Calculated properties

HSE06 predicts that MnHfO3 in R-3 has a calculated least direct gap of 4.96 eV.

r2SCAN+rVV10 predicts that monoclinic RhZrSbSe5 in P2/m has a net magnetic moment of 0.00 μB/atom.

r²SCAN gives CaBi2O6 in P42/mnm a volume of 14.1 Å³/atom.

r²SCAN predicts that tetragonal VCuSi2 in I-4m2 has a volume of 12.2 Å³/atom.

r²SCAN gives tetragonal NiPd3Cu2 in P4/mmm (remark: the magnetic order is undecided) a largest atomic moment of 1.10 μB, a magnetisation of 0.22 T, a size of the spin polarisation at Fermi level of 64 % and a lead of parallel spins over the best other order of 3 meV per magnetic atom.

r²SCAN predicts that orthorhombic Zr6MnRu3Ga2O2 in Imm2 has a net magnetic moment of 0.00 μB/atom.

r2SCAN+rVV10 gives Cs2CeO3 in Cmc21 a volume of 23.4 Å³/atom.

r2SCAN+rVV10 predicts that hexagonal Sc2MnAlBi in P63/mmc has a volume of 21.8 Å³/atom.